First-principles data

With r2SCAN+rVV10, we obtain for a vacuum-separated Hf0.5Zr0.5O2 (110) slab containing 8 cation planes and constructed from the non-centrosymmetric orthorhombic structure (space group Pca2_1) (polar axis c, Hf and Zr in alternate planes, with 3 H2O taken up on each face per 37 Å² cell) (remark: this method missed its lab check) a surface energy (mean of both faces, relative to the crystal and free H2O at 0 K) of -0.32 J/m² and an energy change from the bare film (per H2O taken up, negative if favorable) of -1.747 eV.
With r2SCAN+rVV10, we obtain for an unsupported 3-cation-layer ZrO2 (011) slab cleaved from the monoclinic P21/c phase (bare) (remark: not checked against measurements) a surface energy (mean of both faces) of 1.89 J/m², an energy relative to the bulk monoclinic (P21/c) phase of 1490.1 meV per cation and a magnitude of the difference between its faces' vacuum levels of 0.65 eV.